First-principles data

PET-OMat-S (machine-learned potential) run on Sc4Sb3Te in Cmmm, No. 65, hafnium replacing scandium (next to 5 Sb and 1 Te), 1 of 16 replaced finished: substitutional energy = 1.25 eV
r2SCAN+D3(BJ)-ATM run on Bi4STe5 in P1, As substituting for Te (site 5 of 5), 1 in 15 finished: substitutional energy = 1.18 eV
DFT (PBEsol) run on Rb2CaThSe4 in P2/m, Ce substituting for Th, 1 in 4 finished: substitutional energy = 0.56 eV
r2SCAN+SOC run on Pd2Si in Fm-3m, Ga substituting for Si, 1 in 8 finished: substitutional energy = 0.06 eV
N12 run on RhBa4O6 in I4/mmm, No. 139, lanthanum replacing barium (6-fold site), 1 of 12 replaced (remark: doubtful: it includes the strain energy of another functional's geometry) finished: substitutional energy = -2.60 eV
r2SCAN+rVV10 run on AgRuSc2C in P4/mmm, No. 123, nitrogen replacing carbon, 1 of 6 replaced finished: substitutional energy = -2.00 eV
DFT (PBEsol) run on FeMnBaP2 in I-4m2, No. 119, chlorine replacing phosphorus, 1 of 10 replaced finished: substitutional energy = 1.16 eV
r2SCAN+rVV10 run on HgZn3Se3Te in P3m1, S substituting for Te, 1 in 4 finished: substitutional energy = -0.88 eV